DFT results

yttrium lutetium tantalum oxide (YLuTa₂O₈) (P2); PBE; lattice constant a 5.120 Å; lattice constant b 5.566 Å; lattice constant c 5.302 Å; density 8.328 g/cm³; mean distance to the nearest neighbour 1.988 Å; β of the conventional cell 95.99 °
Zn₅SSe₃Te (Imm2); PBE; lattice constant a 4.084 Å; lattice constant b 4.085 Å; lattice constant c 28.72 Å; density 5.013 g/cm³; mean distance to the nearest neighbour 2.477 Å; shortest distance from Se to its first shell of neighbours 2.486 Å